{"formula": "(011) crystal face of the monoclinic P21/c polymorph of HfO₂", "case": "with water at a chemical potential of -1.0 eV from a free molecule's energy at 0 K, lowest termination found", "xc": "r2SCAN+rVV10", "remark": "not checked against measurements", "water coverage [H2O per nm²]": 8.0}
{"formula": "the (101) surface of tetragonal (P42/nmc) Hf0.5Zr0.5O2", "case": "indexed on the primitive cell, with water at a chemical potential of -1.5 eV from a free molecule's energy at 0 K, lowest termination found", "xc": "r2SCAN+rVV10", "remark": "not checked against measurements", "water coverage [H2O per nm²]": 2.2}
{"formula": "the (010) surface of antipolar orthorhombic (Pbca) ZrO2", "case": "long axis a, with water at a chemical potential of -1.5 eV from a free molecule's energy at 0 K, lowest termination found", "xc": "r2SCAN+rVV10", "remark": "not checked against measurements", "water coverage [H2O per nm²]": 3.9}